Formula & Case & Theory & Remark & Result \\
\hline
cubic (zinc blende) AlN with 18.8 cation% substitutional Zn and compensating N vacancies (6.25% of N sites) & cell and ions relaxed to zero stress, single Al39Zn9N45 SQS cell & r2SCAN+rVV10 & - & average effective coordination number of Al 3.8; average first-shell bond length of Al 1.881 Å; average effective coordination number of Zn 3.3; average first-shell bond length of Zn 1.964 Å; average effective coordination number of N 3.9; average first-shell bond length of N 1.892 Å \\
planar-constrained hexagonal h-AlN with 4.17% of the cations replaced by Sc & cell and ions relaxed to zero stress, single Al46Sc2N48 SQS cell & r2SCAN+rVV10 & - & average effective coordination number of Al 4.7; average first-shell bond length of Al 1.949 Å; average effective coordination number of Sc 4.9; average first-shell bond length of Sc 2.078 Å; average effective coordination number of N 4.7; average first-shell bond length of N 1.953 Å \\
planar-constrained hexagonal h-Al0.67Sc0.33N with 16.7% of the cations replaced by Y & cell and ions relaxed to zero stress, single Al24Sc16Y8N48 SQS cell & r2SCAN+rVV10 & - & average effective coordination number of Al 4.1; average first-shell bond length of Al 1.982 Å; average effective coordination number of Sc 4.8; average first-shell bond length of Sc 2.137 Å; average effective coordination number of Y 4.8; average first-shell bond length of Y 2.253 Å \\
wurtzite AlN with In on 33.3% of the cation sites & (0001) film at -2% biaxial strain, one quasi-random Al32In16N48 cell & r2SCAN+rVV10 & - & average effective coordination number of Al 4.0; average first-shell bond length of Al 1.890 Å; average effective coordination number of In 4.0; average first-shell bond length of In 2.110 Å; average effective coordination number of N 3.7; average first-shell bond length of N 1.932 Å \\
wurtzite AlN with Be on 12.5% of the cation sites and Sn on 12.5% of the cation sites & stress-free, one quasi-random Al36Be6Sn6N48 cell & r2SCAN+rVV10 & - & average effective coordination number of Al 4.0; average first-shell bond length of Al 1.891 Å; average effective coordination number of Sn 4.0; average first-shell bond length of Sn 2.034 Å; average effective coordination number of Be 3.9; average first-shell bond length of Be 1.829 Å \\
layered hexagonal (held flat) AlN with In on 16.7% of the cation sites, with the dopants confined to every second basal plane & stress-free, Al40In8N48 cell & r2SCAN+rVV10 & - & average effective coordination number of Al 4.4; average first-shell bond length of Al 1.962 Å; average effective coordination number of In 4.8; average first-shell bond length of In 2.115 Å; average effective coordination number of N 4.4; average first-shell bond length of N 1.981 Å \\
planar-constrained hexagonal h-Al0.67Sc0.33N with 8.33% of the cations replaced by B & film constrained in plane to the (0001) net of the wurtzite phase, equibiaxial strain +2%, alloy modeled by one Al28Sc16B4N48 SQS & r2SCAN+rVV10 & - & average effective coordination number of Al 3.9; average first-shell bond length of Al 1.919 Å; average effective coordination number of Sc 4.5; average first-shell bond length of Sc 2.092 Å; average effective coordination number of B 2.7; average first-shell bond length of B 1.489 Å \\
layered hexagonal AlN with Ge donors on 12.5% of the cation sublattice and compensating metal-site vacancies on 4.17% of it, flat layers imposed & cell and ions relaxed to zero stress, single Al40Ge6N48 SQS cell & r2SCAN+rVV10 & - & average effective coordination number of Al 4.6; average first-shell bond length of Al 1.938 Å; average effective coordination number of Ge 4.4; average first-shell bond length of Ge 1.908 Å; average effective coordination number of N 4.4; average first-shell bond length of N 1.935 Å \\
wurtzite AlN with In on 8.33% of the cation sites & (0001) film at -1% biaxial strain, one quasi-random Al44In4N48 cell & r2SCAN+rVV10 & - & average effective coordination number of Al 4.0; average first-shell bond length of Al 1.885 Å; average effective coordination number of In 4.0; average first-shell bond length of In 2.096 Å; average effective coordination number of N 3.9; average first-shell bond length of N 1.893 Å \\
polar orthorhombic HfO2 (space group 29) with cation-site Al at 12.5% and compensating O vacancies on 3.12% of the O sublattice & (001) film, 0% biaxial strain, one Hf28Al4O62 SQS & r2SCAN+rVV10 & a more distorted form of the stress-free polar phase is lower & average effective coordination number of Al 5.0; average first-shell bond length of Al 1.887 Å; average effective coordination number of Hf 6.3; average first-shell bond length of Hf 2.113 Å; average effective coordination number of O 3.1; average first-shell bond length of O 2.078 Å \\
wurtzite AlN with La on 8.33% of the cation sites & (0001) film at 0% biaxial strain, one quasi-random Al44La4N48 cell & r2SCAN+rVV10 & - & average effective coordination number of Al 4.0; average first-shell bond length of Al 1.904 Å; average effective coordination number of La 4.1; average first-shell bond length of La 2.314 Å; average effective coordination number of N 3.7; average first-shell bond length of N 1.908 Å \\
cubic zinc-blende Al0.75Sc0.25N with 2.08% of the cations substituted by Ca and 2.08% by Hf & cell and ions relaxed to zero stress, single Al34Sc12HfCaN48 SQS cell & r2SCAN+rVV10 & - & average effective coordination number of Al 4.0; average first-shell bond length of Al 1.910 Å; average effective coordination number of Sc 4.0; average first-shell bond length of Sc 2.067 Å; average effective coordination number of Ca 4.0; average first-shell bond length of Ca 2.229 Å \\
layered h-AlN (constrained flat) doped with 4.17 cat.% Be and with O on 4.17% of the anion sites & cell and ions relaxed to zero stress, single Al46Be2N46O2 SQS cell & r2SCAN+rVV10 & - & average effective coordination number of Al 4.7; average first-shell bond length of Al 1.940 Å; average effective coordination number of Be 3.0; average first-shell bond length of Be 1.792 Å; average effective coordination number of N 4.7; average first-shell bond length of N 1.935 Å \\
antipolar Pbca-HfO2 with 12.5% of the host cations replaced by aluminum and 12.5% by niobium & cell and ions relaxed to zero stress, single Hf24Al4Nb4O64 SQS cell & r2SCAN+rVV10 & - & average effective coordination number of Al 5.2; average first-shell bond length of Al 1.946 Å; average effective coordination number of Hf 6.8; average first-shell bond length of Hf 2.125 Å; average effective coordination number of Nb 6.6; average first-shell bond length of Nb 2.043 Å \\
(Zn, Zr) co-doped layered hexagonal AlN with 8.33% Zn and 8.33% Zr on the cation sites, layers held flat & cell and ions relaxed to zero stress, single Al40Zn4Zr4N48 SQS cell & r2SCAN+rVV10 & - & average effective coordination number of Al 4.4; average first-shell bond length of Al 1.948 Å; average effective coordination number of Zn 4.7; average first-shell bond length of Zn 2.077 Å; average effective coordination number of Zr 4.8; average first-shell bond length of Zr 2.086 Å \\
antipolar Pbca polymorph of Hf0.5Zr0.5O2 co-substituted with aluminum (3.12% of metal sites) and gallium (3.12% of metal sites) and compensated by oxygen vacancies (1.56% of oxygen sites) & cell and ions relaxed to zero stress, single Hf15Zr15AlGaO63 SQS cell & r2SCAN+rVV10 & - & average effective coordination number of Al 4.9; average first-shell bond length of Al 1.901 Å; average effective coordination number of Hf 6.8; average first-shell bond length of Hf 2.132 Å; average effective coordination number of Zr 6.6; average first-shell bond length of Zr 2.140 Å \\
polar orthorhombic HfO2 (space group 29) with cation-site Al at 12.5% and compensating O vacancies on 3.12% of the O sublattice & cell and ions relaxed to zero stress, single Hf28Al4O62 SQS cell & r2SCAN+rVV10 & a more distorted form of the stress-free polar phase is lower & average effective coordination number of Al 5.0; average first-shell bond length of Al 1.887 Å; average effective coordination number of Hf 6.3; average first-shell bond length of Hf 2.113 Å; average effective coordination number of O 3.1; average first-shell bond length of O 2.078 Å \\
rock-salt AlN co-doped with 4.17 at.% Zn and 2.08 at.% V (cation basis) & cell and ions relaxed to zero stress, single Al45Zn2VN48 SQS cell & r2SCAN+rVV10 & - & average effective coordination number of Al 6.0; average first-shell bond length of Al 2.020 Å; average effective coordination number of V 5.7; average first-shell bond length of V 1.976 Å; average effective coordination number of Zn 6.0; average first-shell bond length of Zn 2.121 Å \\
layered hexagonal (held flat) AlN with Zn on 16.7% of the cation sites and Si on 16.7% of the cation sites & stress-free, one quasi-random Al32Zn8Si8N48 cell & r2SCAN+rVV10 & - & average effective coordination number of Al 4.4; average first-shell bond length of Al 1.937 Å; average effective coordination number of Zn 4.5; average first-shell bond length of Zn 2.049 Å; average effective coordination number of Si 4.2; average first-shell bond length of Si 1.817 Å \\
planar-constrained hexagonal h-AlN with 4.17% of the cations replaced by Dy & cell and ions relaxed to zero stress, single Al46Dy2N48 SQS cell & r2SCAN+rVV10 & - & average effective coordination number of Al 4.6; average first-shell bond length of Al 1.950 Å; average effective coordination number of Dy 4.9; average first-shell bond length of Dy 2.190 Å; average effective coordination number of N 4.5; average first-shell bond length of N 1.955 Å \\
wurtzite-structure AlN with 8.33% of its cation sites occupied by Sc & (0001) film, -3% biaxial strain, one Al44Sc4N48 SQS & r2SCAN+rVV10 & - & average effective coordination number of Al 4.0; average first-shell bond length of Al 1.867 Å; average effective coordination number of Sc 4.0; average first-shell bond length of Sc 2.025 Å; average effective coordination number of N 3.9; average first-shell bond length of N 1.875 Å \\
planar-constrained hexagonal h-Al0.75Sc0.25N with 4.17% of the cations replaced by Gd & cell and ions relaxed to zero stress, single Al34Sc12Gd2N48 SQS cell & r2SCAN+rVV10 & - & average effective coordination number of Al 4.4; average first-shell bond length of Al 1.972 Å; average effective coordination number of Sc 4.8; average first-shell bond length of Sc 2.109 Å; average effective coordination number of Gd 4.9; average first-shell bond length of Gd 2.226 Å \\
monoclinic (P21/c) HfO2 with Al on 12.5% and Ce on 6.25% of cation sites and compensating vacancies on 3.12% of O sites & cell and ions relaxed to zero stress, single Hf26Al4Ce2O62 SQS cell & r2SCAN+rVV10 & - & average effective coordination number of Al 5.1; average first-shell bond length of Al 1.893 Å; average effective coordination number of Hf 6.5; average first-shell bond length of Hf 2.113 Å; average effective coordination number of Ce 6.3; average first-shell bond length of Ce 2.268 Å \\
polar orthorhombic ZrO2 (space group 29) with cation-site Al at 18.8% and compensating O vacancies on 4.69% of the O sublattice & cell and ions relaxed to zero stress, single Zr26Al6O61 SQS cell & r2SCAN+rVV10 & the polar phase is strongly distorted & average effective coordination number of Al 4.6; average first-shell bond length of Al 1.855 Å; average effective coordination number of Zr 6.4; average first-shell bond length of Zr 2.130 Å; average effective coordination number of O 3.0; average first-shell bond length of O 2.065 Å \\